The initial uptake of bis(cyclopentadienyl)dimethylhafnium with no inhibitor on bare Cu(111) against β-Si$_{3}$N$_{4}$(0001) with OH and NH densities of 6.0 and 6.0 nm⁻² (precursor gas at 10 Pa) was studied in transition-state theory on r²SCAN+rVV10 (no better than guessing on published processes) (remark: this method missed its lab check on sticking probabilities; first steps on ideal surfaces, not a film's selectivity; the limits are for a further step that takes 1 s or no time; the slab has a lower form; this approach missed its lab check on selectivity; uptake on Cu(111) may be too high), where its lower bound on log₁₀(r_Cu(111)/r_Si$_{3}$N$_{4}$) for hydroxylated Si$_{3}$N$_{4}$ at 150 °C equals -3.2, its lower bound on log₁₀(r_Cu(111)/r_Si$_{3}$N$_{4}$) for hydroxylated Si$_{3}$N$_{4}$ at 250 °C equals -2.4, its lower bound on log₁₀(r_Cu(111)/r_Si$_{3}$N$_{4}$) for hydroxylated Si$_{3}$N$_{4}$ at 350 °C equals -1.8, its upper bound on log10 of the Cu(111):hydroxylated Si$_{3}$N$_{4}$ uptake-rate ratio at 150 °C equals 0.7, its upper bound on log10 of the Cu(111):hydroxylated Si$_{3}$N$_{4}$ uptake-rate ratio at 250 °C equals 0.6 and its upper bound on log10 of the Cu(111):hydroxylated Si$_{3}$N$_{4}$ uptake-rate ratio at 350 °C equals 0.5.